{"compound": "low-density amorphous InGaZnO4 (4.75 g/cm³)", "system": "Ga atom (bonded to 4 O; 3.55 Å from the defect) at interstitial H (charge -1; as H on metal; nearest metals Ga at 1.5 Å, Ga at 3.6 Å, Ga at 3.6 Å and Zn at 3.9 Å)", "method": "LAK on r²SCAN geometries", "remark": "such values missed their lab check; a learned potential made the glass; usually not the lowest form at this charge", "⁷¹Ga quadrupolar coupling constant C_Q [MHz]": 21.2}